With HSE06, we obtain for a substitutional Lu impurity at the Hf site (Lu_Hf) in monoclinic HfO2 [No. 14] (charge 0, spin 1/2, about C1 symmetry, nucleus: Lu with 7 O at 2.14 to 2.33 Å, part of the defect, 2.25 Å from the atom with the most spin) (remark: a lower, rearranged state exists; the isotropic part lacks core polarization) a smallest in absolute value of the three ¹⁷⁵Lu principal hyperfine couplings of -31.0 MHz, a principal ¹⁷⁵Lu hyperfine value (middle in size) of -32.4 MHz and a principal ¹⁷⁵Lu hyperfine value (largest in size) of -34.8 MHz.